Simulation summary

HSE06 run on wurtzite AlN in P63mc, interstitial Ta, charge +5 finished: tantalum–nitrogen distance for the 3 closest nitrogen neighbors = 1.95 Å, radial force constant k_r between Ta and each of its 3 nearest N neighbours = 15.4 eV/Å², d(Ta–N) for the 4th–6th nearest N atoms = 2.35 Å, bond-stretching force constant k between Ta and its 4th through 6th closest N atoms = -1.8 eV/Å²
HSE06 run on boron nitride in F-43m, #216, Ta_B center, neutral defect with 2 unpaired electrons finished: tantalum–nitrogen distance for the 4 closest nitrogen neighbors = 1.90 Å